ClF adsorbed on α-cristobalite SiO₂(101) with 4.9 × 10¹⁴ single silanols per cm², molecular adsorption, coverage 0.61 nm⁻²
functional: rev-vdW-DF2//r2SCAN+rVV10
remark: the same calculation in r2SCAN+rVV10 missed its lab check
adsorption energy E_ads (negative = exothermic): -0.52 eV